Formula  Case  Method  Remark  Stable charge state across the Al₀.₂₅Ga₀.₇₅N band gap [e]
a Si dangling bond (backed by three N) with added Cl near the interface of Si3N4 on the polar faces of Al0.25Ga0.75N  1.0 Å into the amorphous Si3N4 from interface 2, the N face, (000-1), of Al0.25Ga0.75N against Si3N4  r²SCAN  one site in one model; shallow levels aren't counted; a lower structure may be missing  0.00